First-principles data

| Crystal | Symmetry | Functional | Remark | Conduction-band effective mass [m_0] |
|---|---|---|---|---|
| tetragonal Al5As4Sb | I-4m2 | DFT (PBEsol) | doubtful | 0.34 |
| Al2Ga2PAs2Sb | P1 | r2SCAN meta-GGA | - | 0.17 |
| trigonal AcScTeO6 | P312 | DFT-LDA | - | 0.51 |
| orthorhombic Ca2SiO4 | Fddd | HSE06 hybrid DFT | - | 0.46 |